Simulation summary

r²SCAN run on Ga6LaNi (P4/mmm, tetragonal) finished: plasma energy ħω_p = 4.87 eV, RMS Fermi velocity = 8.25 ×10⁵ m/s, product of electrical resistivity ρ and carrier mean free path λ = 18.2 ×10⁻¹⁶ Ω m², smallest principal plasma frequency = 3.59 eV, largest intraband plasma frequency = 5.40 eV, product of resistivity and electron mean free path along the most favourable axis = 15.1 ×10⁻¹⁶ Ω m²
r²SCAN run on CoIrY6 (Pmc21, orthorhombic) finished: plasma energy ħω_p = 1.44 eV, RMS Fermi velocity = 1.52 ×10⁵ m/s, product of electrical resistivity ρ and carrier mean free path λ = 40.4 ×10⁻¹⁶ Ω m², smallest principal plasma frequency = 1.34 eV, largest intraband plasma frequency = 1.59 eV, product of resistivity and electron mean free path along the most favourable axis = 34.5 ×10⁻¹⁶ Ω m²
r²SCAN run on Al3Ca3NiSi2 (P-62m, hexagonal) finished: plasma energy ħω_p = 3.32 eV, RMS Fermi velocity = 4.85 ×10⁵ m/s, product of electrical resistivity ρ and carrier mean free path λ = 24.4 ×10⁻¹⁶ Ω m², smallest principal plasma frequency = 2.72 eV, largest intraband plasma frequency = 3.58 eV, product of resistivity and electron mean free path along the most favourable axis = 22.5 ×10⁻¹⁶ Ω m²
r²SCAN run on K7N12Cl (R-3) finished: plasma energy ħω_p = 1.16 eV, RMS Fermi velocity = 1.66 ×10⁵ m/s, product of electrical resistivity ρ and carrier mean free path λ = 63.8 ×10⁻¹⁶ Ω m², smallest principal plasma frequency = 0.84 eV, largest intraband plasma frequency = 1.29 eV, product of resistivity and electron mean free path along the most favourable axis = 53.1 ×10⁻¹⁶ Ω m²
r²SCAN run on CuGe6Tb2 (Amm2, orthorhombic) finished: plasma energy ħω_p = 3.90 eV, RMS Fermi velocity = 7.29 ×10⁵ m/s, product of electrical resistivity ρ and carrier mean free path λ = 25.6 ×10⁻¹⁶ Ω m², smallest principal plasma frequency = 2.89 eV, largest intraband plasma frequency = 4.42 eV, product of resistivity and electron mean free path along the most favourable axis = 21.6 ×10⁻¹⁶ Ω m²
r²SCAN run on Pd3Pt3Y2 (Pmmm, orthorhombic) finished: plasma energy ħω_p = 4.76 eV, RMS Fermi velocity = 5.19 ×10⁵ m/s, product of electrical resistivity ρ and carrier mean free path λ = 12.9 ×10⁻¹⁶ Ω m², smallest principal plasma frequency = 4.42 eV, largest intraband plasma frequency = 4.99 eV, product of resistivity and electron mean free path along the most favourable axis = 11.2 ×10⁻¹⁶ Ω m²
r²SCAN run on MnPt2Sr2 (Immm, orthorhombic) finished: plasma energy ħω_p = 3.51 eV, RMS Fermi velocity = 4.86 ×10⁵ m/s, product of electrical resistivity ρ and carrier mean free path λ = 22.2 ×10⁻¹⁶ Ω m², smallest principal plasma frequency = 2.84 eV, largest intraband plasma frequency = 4.44 eV, product of resistivity and electron mean free path along the most favourable axis = 16.2 ×10⁻¹⁶ Ω m²
r²SCAN run on Ca2Pd4Sb3 (Cmce, orthorhombic) finished: plasma energy ħω_p = 3.36 eV, RMS Fermi velocity = 5.29 ×10⁵ m/s, product of electrical resistivity ρ and carrier mean free path λ = 25.4 ×10⁻¹⁶ Ω m², smallest principal plasma frequency = 3.12 eV, largest intraband plasma frequency = 3.66 eV, product of resistivity and electron mean free path along the most favourable axis = 22.3 ×10⁻¹⁶ Ω m²
r²SCAN run on AuMoPt6 (P4/mmm, tetragonal) finished: plasma energy ħω_p = 4.06 eV, RMS Fermi velocity = 3.40 ×10⁵ m/s, product of electrical resistivity ρ and carrier mean free path λ = 11.5 ×10⁻¹⁶ Ω m², smallest principal plasma frequency = 2.37 eV, largest intraband plasma frequency = 4.68 eV, product of resistivity and electron mean free path along the most favourable axis = 8.75 ×10⁻¹⁶ Ω m²
r²SCAN run on U2CoC2H (Immm, orthorhombic) finished: plasma energy ħω_p = 2.81 eV, RMS Fermi velocity = 2.16 ×10⁵ m/s, product of electrical resistivity ρ and carrier mean free path λ = 17.8 ×10⁻¹⁶ Ω m², smallest principal plasma frequency = 1.47 eV, largest intraband plasma frequency = 3.69 eV, product of resistivity and electron mean free path along the most favourable axis = 11.3 ×10⁻¹⁶ Ω m²
r²SCAN run on NbTi3Zn2 (Cmmm, orthorhombic) finished: plasma energy ħω_p = 2.25 eV, RMS Fermi velocity = 1.80 ×10⁵ m/s, product of electrical resistivity ρ and carrier mean free path λ = 18.9 ×10⁻¹⁶ Ω m², smallest principal plasma frequency = 2.12 eV, largest intraband plasma frequency = 2.40 eV, product of resistivity and electron mean free path along the most favourable axis = 16.8 ×10⁻¹⁶ Ω m²
r²SCAN run on Ni2Sc2Sn3 (Cmcm, orthorhombic) finished: plasma energy ħω_p = 2.88 eV, RMS Fermi velocity = 3.44 ×10⁵ m/s, product of electrical resistivity ρ and carrier mean free path λ = 22.0 ×10⁻¹⁶ Ω m², smallest principal plasma frequency = 2.65 eV, largest intraband plasma frequency = 3.20 eV, product of resistivity and electron mean free path along the most favourable axis = 18.7 ×10⁻¹⁶ Ω m²
r²SCAN run on Ge2PbSr2 (Cmmm, orthorhombic) finished: plasma energy ħω_p = 4.06 eV, RMS Fermi velocity = 7.38 ×10⁵ m/s, product of electrical resistivity ρ and carrier mean free path λ = 24.3 ×10⁻¹⁶ Ω m², smallest principal plasma frequency = 3.74 eV, largest intraband plasma frequency = 4.60 eV, product of resistivity and electron mean free path along the most favourable axis = 20.4 ×10⁻¹⁶ Ω m²
r²SCAN run on Au2HoIn (Fm-3m, cubic) finished: plasma energy ħω_p = 6.61 eV, RMS Fermi velocity = 9.53 ×10⁵ m/s, product of electrical resistivity ρ and carrier mean free path λ = 11.4 ×10⁻¹⁶ Ω m²
r²SCAN run on GaRu5Sc6 (Immm, orthorhombic) finished: plasma energy ħω_p = 4.07 eV, RMS Fermi velocity = 5.44 ×10⁵ m/s, product of electrical resistivity ρ and carrier mean free path λ = 17.1 ×10⁻¹⁶ Ω m², smallest principal plasma frequency = 3.71 eV, largest intraband plasma frequency = 4.57 eV, product of resistivity and electron mean free path along the most favourable axis = 14.0 ×10⁻¹⁶ Ω m²
r²SCAN run on C3Mo4Sc2Zn3 (C2/c, monoclinic) finished: plasma energy ħω_p = 2.37 eV, RMS Fermi velocity = 2.49 ×10⁵ m/s, product of electrical resistivity ρ and carrier mean free path λ = 23.8 ×10⁻¹⁶ Ω m², smallest principal plasma frequency = 1.68 eV, largest intraband plasma frequency = 2.65 eV, product of resistivity and electron mean free path along the most favourable axis = 19.2 ×10⁻¹⁶ Ω m²
r²SCAN run on Co3Mn (Pmmn, orthorhombic) finished: plasma energy ħω_p = 5.30 eV, RMS Fermi velocity = 3.82 ×10⁵ m/s, product of electrical resistivity ρ and carrier mean free path λ = 9.27 ×10⁻¹⁶ Ω m², smallest principal plasma frequency = 4.85 eV, largest intraband plasma frequency = 5.60 eV, product of resistivity and electron mean free path along the most favourable axis = 8.26 ×10⁻¹⁶ Ω m²
r²SCAN run on B2MnTi2 (P4/mbm, tetragonal) finished: plasma energy ħω_p = 3.31 eV, RMS Fermi velocity = 4.16 ×10⁵ m/s, product of electrical resistivity ρ and carrier mean free path λ = 19.3 ×10⁻¹⁶ Ω m², smallest principal plasma frequency = 2.52 eV, largest intraband plasma frequency = 4.48 eV, product of resistivity and electron mean free path along the most favourable axis = 10.5 ×10⁻¹⁶ Ω m²
r²SCAN run on AuC2SiV4 (P-6m2, hexagonal) finished: plasma energy ħω_p = 3.49 eV, RMS Fermi velocity = 3.06 ×10⁵ m/s, product of electrical resistivity ρ and carrier mean free path λ = 13.4 ×10⁻¹⁶ Ω m², smallest principal plasma frequency = 3.19 eV, largest intraband plasma frequency = 3.64 eV, product of resistivity and electron mean free path along the most favourable axis = 12.1 ×10⁻¹⁶ Ω m²
r²SCAN+rVV10 run on CrSe6Sn3 (R3, rhombohedral) finished: plasma energy ħω_p = 0.82 eV, RMS Fermi velocity = 1.42 ×10⁵ m/s, product of electrical resistivity ρ and carrier mean free path λ = 116 ×10⁻¹⁶ Ω m², smallest principal plasma frequency = 0.79 eV, largest intraband plasma frequency = 0.88 eV, product of resistivity and electron mean free path along the most favourable axis = 112 ×10⁻¹⁶ Ω m²
r²SCAN run on AgAl3Ge4La2 (P-4m2, tetragonal) finished: plasma energy ħω_p = 4.99 eV, RMS Fermi velocity = 8.24 ×10⁵ m/s, product of electrical resistivity ρ and carrier mean free path λ = 17.3 ×10⁻¹⁶ Ω m², smallest principal plasma frequency = 1.81 eV, largest intraband plasma frequency = 5.97 eV, product of resistivity and electron mean free path along the most favourable axis = 12.2 ×10⁻¹⁶ Ω m²
r²SCAN run on CoFePt3 (P21/m, monoclinic) finished: plasma energy ħω_p = 4.52 eV, RMS Fermi velocity = 5.15 ×10⁵ m/s, product of electrical resistivity ρ and carrier mean free path λ = 15.4 ×10⁻¹⁶ Ω m², smallest principal plasma frequency = 4.20 eV, largest intraband plasma frequency = 4.72 eV, product of resistivity and electron mean free path along the most favourable axis = 14.2 ×10⁻¹⁶ Ω m²
r²SCAN run on Al4BPt (I41/amd, tetragonal) finished: plasma energy ħω_p = 4.73 eV, RMS Fermi velocity = 6.36 ×10⁵ m/s, product of electrical resistivity ρ and carrier mean free path λ = 15.5 ×10⁻¹⁶ Ω m², smallest principal plasma frequency = 4.46 eV, largest intraband plasma frequency = 5.24 eV, product of resistivity and electron mean free path along the most favourable axis = 13.9 ×10⁻¹⁶ Ω m²
r²SCAN run on V4CoPt5 (Pmmm) finished: plasma energy ħω_p = 2.93 eV, RMS Fermi velocity = 2.54 ×10⁵ m/s, product of electrical resistivity ρ and carrier mean free path λ = 17.3 ×10⁻¹⁶ Ω m², smallest principal plasma frequency = 2.45 eV, largest intraband plasma frequency = 3.17 eV, product of resistivity and electron mean free path along the most favourable axis = 13.4 ×10⁻¹⁶ Ω m²